Simulation summary

Within GGA-PBEsol, a thin film exposing the (110) face of GeNiTi (about 8 Å thick, orientation given in the ordered crystal's axes, with silicon in place of the outermost germanium) is found to have a conduction band minimum below the vacuum level of 4.0 eV. The (001) surface plane of AlP$_{3}$Si (Pnma, #62) (film 12.1 angstroms in thickness) was studied in r²SCAN+D3(BJ), where its conduction band minimum below the vacuum level equals 4.7 eV. Within PBEsol+D3(BJ), a sheet of BSe (R3m) (2 layers) is found to have a conduction band minimum below the vacuum level of 2.7 eV. Within HLE17, an atomically thin sheet of Pt$_{3}$S$_{8}$Sn (P2/m, #10) (1-layer-thick film) is found to have a conduction band minimum below the vacuum level of 6.1 eV. Within SOGGA, a (10-10) film of Rb2LiCrI6 (thickness ≈ 14 Å, indices referred to the ordered cell, Br substituted for the outermost I) is found to have a conduction band minimum below the vacuum level of 3.9 eV. Within HISS+SOC, an atomically thin sheet of HfS$_{3}$Se$_{3}$Zr$_{2}$ (R3, #146) (3 layers thick) (remark: doubtful) is found to have a conduction band minimum below the vacuum level of 5.1 eV. Within HISS, the (010) surface plane of barytocalcite BaC$_{2}$CaO$_{6}$ (film 10.4 angstroms in thickness) is found to have a conduction band minimum below the vacuum level of 1.4 eV. Within HSE, the (11$\bar{2}$0) surface plane of F$_{6}$Na$_{2}$Th (P$\bar{3}$1m, #162) (film 11.3 angstroms in thickness) is found to have a conduction band minimum below the vacuum level of 1.2 eV. Within r²SCAN, a (111) film of Rb2ZrBr6 (about 12 Å thick (on the ordered crystal's own axes), with K for the outermost Rb) is found to have a conduction band minimum below the vacuum level of 3.6 eV. In experiments on O2Ti (anatase, I41/amd), the electron affinity is 4.1 eV (conduction band minimum relative to vacuum). Within HSE, the (110) surface plane of anatase (O$_{2}$Ti) (film 4.0 angstroms in thickness) is found to have a conduction band minimum below the vacuum level of 3.6 eV. Within GGA-PBEsol, the (010) surface of HgZn2Te3 (Imm2) (13.2 Å film) is found to have a conduction band minimum below the vacuum level of 4.0 eV. Experiment gives AlSb (cubic, F-43m) an electron affinity of 3.6 eV. Within HSE, the (101) surface plane of AlSb (P4$_{2}$/mnm, #136) (film 11.3 angstroms in thickness) is found to have a conduction band minimum below the vacuum level of 3.9 eV. K2NaScF6(100) surface (I4/m) (8.9 Å slab) was studied in r²SCAN+D3(BJ), where its conduction band minimum below the vacuum level equals 1.6 eV. Within HSE12s, the (010) surface plane of FLaO$_{3}$Se (P2$_{1}$/m, #11) (film 11.1 angstroms in thickness) (remark: doubtful: the cells may differ in a second way, such as a distortion that only some of them made, so their differences needn't come from the stated change) is found to have a conduction band minimum below the vacuum level of 1.8 eV. Within HSE, the (110) surface plane of SSb$_{2}$W (C2/m, #12) (film 12.5 angstroms in thickness) is found to have a conduction band minimum below the vacuum level of 4.5 eV. Within GGA-PBEsol, the (10-10) surface of Ge2Si (P-3m1) (10.3 Å film, hydrogen-capped) is found to have a conduction band minimum below the vacuum level of 3.6 eV.